Simulation summary

We ran r²SCAN+U on CoTa2O6 (No. 136) and found that its spin polarisation of the current along its most favourable direction is 0.0 %, its maximum altermagnetic spin splitting is 0.00 eV, its avg. altermagnetic splitting ΔE_avg is 0.000 eV and its altermagnetic (AM) stabilisation energy ΔE = min(E_non-AM) − min(EAM) is -3.3 meV per magnetic atom.